crystal	space group	system	functional	remark	result
Cu2GaInSe4	I-42m, No. 121	-	PET-OMat-S (machine-learned potential)	-	cell volume per atom 23.9 Å³/atom
Cu2S3Si	Cmc2_1, No. 36	ε = +2% along [100], all other strain components zero	SG4	-	strain energy 2.696 meV/atom; longitudinal stress in uniaxial tension (+) or compression (−) 2.751 GPa
Cd2S3SeZn2	C2, No. 5	lattice fixed to that of Mg2Zn2SeS3	r²SCAN	-	static relative permittivity 8.6
Y4NS3	I4/mmm	-	GGA-PBEsol	-	softest optical mode frequency at q = 0 (negative if unstable) 85.01 cm^-1; basal-plane ρe-ph at 300 K 24.46 μΩ·cm; phonon resistivity ρph parallel to c at T = 300 K 36.27 μΩ·cm; total EPC strength λ 0.573; electron mean free path at 300 K 5.599 nm
C3Ta4Zr2	P31m, No. 157	-	r2SCAN+SOC	-	density of states N(E) averaged over approximately EF ± 0.2 eV 0.673 states/eV per atom
AlTe	R-3m	started as R-3m	rev-vdW-DF2	doubtful: two programs disagree under rev-vdW-DF2	c-axis lattice thermal conductivity at 300 K 1.512 W m-1 K-1
Mn3SiTa2	R-3m, No. 166	-	r2SCAN+rVV10	-	density of states N(E) averaged over approximately EF ± 0.2 eV 0.737 states/eV per atom; spin polarisation of the electronic states near the Fermi level 20.05 %; largest single-site spin moment (m_max) 1.701 Bohr magnetons
RbK4CuO2S	P4/mmm	-	r²SCAN	-	formation enthalpy -1.21 eV/atom
CrV4	R-3m, No. 166	P = 12 GPa	GGA-PBEsol	-	softest optical mode frequency at q = 0 (negative if unstable) 236.7 cm^-1
FrRbS4	C2/m, No. 12	-	GGA-PBEsol	-	calculated density 4.116 g/cm³; avg. NN distance rNN 2.504 angstrom; unit-cell edge length a 7.747 angstrom; cell length b 4.703 angstrom; c-axis lattice parameter 9.708 angstrom; β (conventional cell) 94.88 °
Ta3NbRh4In2	Amm2	-	r2SCAN+rVV10	doubtful: it includes the strain energy of another functional's geometry	formation enthalpy -0.45 eV/atom
AlAuZr	P6_3mc, No. 186	lattice fixed to that of ZrAuGa	r²SCAN	doubtful	ρ(300 K) 49.0 μΩ·cm
Cu2MoNi	P4/mmm, No. 123	lattice fixed to that of MoRu2Ni	WC	-	density of states N(E) averaged over approximately EF ± 0.2 eV 1.127 states/eV per atom; average electron speed at the Fermi level 2.214 10⁵ m/s; spin polarisation of the electronic states near the Fermi level -32.20 %; largest single-site spin moment (m_max) 1.005 Bohr magnetons
NbWIrO9	P3m1	-	PET-OMat-S (machine-learned potential)	-	K0 197 GPa
Al3NiPtRh	P3m1, No. 156	-	MACE-MPA-0 (machine-learned potential)	-	Hill-averaged shear modulus GH 32.41 GPa; modulus of elasticity (Hill average) 91.82 GPa; C11 276.9 GPa; C12 150.1 GPa; C13 124.7 GPa; C33 297.3 GPa
CaInAuAl	Cmc21	-	PET-OMat-S (machine-learned potential)	-	formation enthalpy -0.54 eV/atom